Computed values

S(i) migration in alpha-quartz germanium(IV) oxide (P3121) (path: the lowest for long-range travel, charge +2) was studied in DFT-HSE06 (remark: a rival form or path lies close; not checked against measurements), where its lowest eigenvalue of the saddle-point elastic dipole tensor relative to the orientation-averaged ground state (positive for lattice expansion) equals -6.6 eV, its second-largest eigenvalue of the migration dipole tensor P_sad − ⟨Pgs⟩, ground state averaged over its orientations, positive sign for dilation equals -3.2 eV and its largest principal value of the saddle-point elastic dipole tensor relative to the orientationally averaged ground-state dipole tensor (positive for lattice expansion) equals 2.9 eV.

Br migration by the interstitial mechanism in hexagonal La2O3 (P-3m1) (path: the lowest for long-range travel within one plane, charge +1) was studied in DFT-r2SCAN (remark: not checked against measurements), where its lowest eigenvalue of the saddle-point elastic dipole tensor relative to the orientation-averaged ground state (positive for lattice expansion) equals -10.0 eV, its second-largest eigenvalue of the migration dipole tensor P_sad − ⟨Pgs⟩, ground state averaged over its orientations, positive sign for dilation equals -4.7 eV and its largest principal value of the saddle-point elastic dipole tensor relative to the orientationally averaged ground-state dipole tensor (positive for lattice expansion) equals 1.5 eV.

Within DFT-r2SCAN, niobium-vacancy-assisted migration of niobium-site gold in bcc columbium (path: the lowest for long-range travel) (remark: an unconfirmed saddle; the same calculation in PBEsol missed its lab check) is found to have a lowest eigenvalue of the saddle-point elastic dipole tensor relative to the orientation-averaged ground state (positive for lattice expansion) of -4.8 eV, a second-largest eigenvalue of the migration dipole tensor P_sad − ⟨Pgs⟩, ground state averaged over its orientations, positive sign for dilation of 3.6 eV and a largest principal value of the saddle-point elastic dipole tensor relative to the orientationally averaged ground-state dipole tensor (positive for lattice expansion) of 3.6 eV.

Within DFT-HSE06, S(i) migration in c-boron nitride (path: the lowest for long-range travel, charge 0) (remark: not checked against measurements) is found to have a lowest eigenvalue of the saddle-point elastic dipole tensor relative to the orientation-averaged ground state (positive for lattice expansion) of -25.3 eV, a second-largest eigenvalue of the migration dipole tensor P_sad − ⟨Pgs⟩, ground state averaged over its orientations, positive sign for dilation of -3.2 eV and a largest principal value of the saddle-point elastic dipole tensor relative to the orientationally averaged ground-state dipole tensor (positive for lattice expansion) of 23.1 eV.